Calculated properties

- silver mercury gallium sulfide AgHg2GaS4 [I-42m], (001) plane strained biaxially by -1%: hybrid DFT (HSE06) calculated energy gap 1.20 eV
- ordered Ti0.5Hf0.5Si [Pmc21]: vdW-DF3-opt1 (remark: doubtful: it includes the strain energy of another functional's geometry) formation energy from the elements -0.78 eV atom⁻¹
- MgWRh2 intermetallic [P4/mmm]: TASK D(E) averaged from about 0.2 eV below to about 0.2 eV above EF 0.571 states/eV per atom, average vF 5.695 10⁵ m/s
- CdZnS2 [R3m], -1.6% uniaxial strain along [0001]: r²SCAN0 calculated energy gap 3.46 eV